K<sub>4</sub>Li<sub>2</sub>AlGaP<sub>4</sub> (I222, #23), -0.75% isotropic strain within the (001) plane by PBEsol (remark: doubtful) => directional harmonic mean hole mass ⟨1/m<sub>h</sub>*⟩⁻¹ 1.000 m₀
La<sub>4</sub>SeS<sub>3</sub>O<sub>4</sub> (Cm, #8) by PBEsol+D3 (remark: doubtful) => directional harmonic mean hole mass ⟨1/m<sub>h</sub>*⟩⁻¹ 0.851 m₀
YSc<sub>2</sub>GaN<sub>4</sub> (P1, #1), P1 site ordering, fraction of unlike pairs = 54% by r2SCAN => directional harmonic mean hole mass ⟨1/m<sub>h</sub>*⟩⁻¹ 0.523 m₀, ΔE relative to the Cm ordered structure (54% unlike pairs) 18.60 meV per atom
boron selenide (B<sub>2</sub>Se<sub>3</sub>) (P3<sub>1</sub>21, #152) by LDA => directional harmonic mean hole mass ⟨1/m<sub>h</sub>*⟩⁻¹ 1.208 m₀
rhombohedral lanthanum aluminate (R-3c, #167) by SCAN => directional harmonic mean hole mass ⟨1/m<sub>h</sub>*⟩⁻¹ 1.630 m₀, median energy of optical transitions 9.725 eV
CaZrPb<sub>2</sub>O<sub>6</sub> (F-43m, #216) by BEEF-vdW (remark: doubtful) => directional harmonic mean hole mass ⟨1/m<sub>h</sub>*⟩⁻¹ 1.563 m₀
Ag<sub>6</sub>AsPS<sub>6</sub> (R3, #146), pressurized to 0.5 GPa by r2SCAN => directional harmonic mean hole mass ⟨1/m<sub>h</sub>*⟩⁻¹ 0.548 m₀
15R-ZnS (R3m), +4.5% biaxial strain in the (0001) plane by TPSS => directional harmonic mean hole mass ⟨1/m<sub>h</sub>*⟩⁻¹ 0.423 m₀; vs lab value: unstrained ZnS (phase not stated): hole mass = 0.57 m_e (weighted average)
BaPbTi2O6 (Amm2) by revTPSS => directional harmonic mean hole mass ⟨1/m<sub>h</sub>*⟩⁻¹ 0.608 m₀
Cs<sub>2</sub>AuAs (Cmcm, #63) by r2SCAN => directional harmonic mean hole mass ⟨1/m<sub>h</sub>*⟩⁻¹ 0.982 m₀, isotropic shear modulus μ (Hill approximation) 5.80 GPa, E<sub>VRH</sub> 15.70 GPa, Poisson's ratio (Voigt–Reuss–Hill average) 0.352, v<sub>L</sub> (polycrystal) 2.057 km s⁻¹
Cs<sub>2</sub>Cu<sub>2</sub>HfSe<sub>4</sub> (P1, #1) by PBEsol (remark: doubtful) => directional harmonic mean hole mass ⟨1/m<sub>h</sub>*⟩⁻¹ 0.810 m₀
SrPbH<sub>2</sub>O<sub>2</sub>ClBr (P3m1, #156) by r2SCAN => directional harmonic mean hole mass ⟨1/m<sub>h</sub>*⟩⁻¹ 1.852 m₀